DFT results

LDA run on BAs (P63/mmc), sheet, 3 layers finished: E_vac − E_CBM = 5.18 eV
r2SCAN+rVV10 run on SbAsO₄ (P2₁/m), two-dimensional crystal, 2 layers finished: E_vac − E_CBM = 2.80 eV
GGA-PBEsol run on Cs₂NiO₂(110) surface (I4/mmm), 12.3 Å film finished: theoretical band gap Eg = 0.94 eV
HSEsol run on antiperovskite Ca₃PbO (Pm3̄m) finished: theoretical largest gap near EF = 0.483 eV, theoretical HOMO-LUMO energy gap ΔEHL = 0.483 eV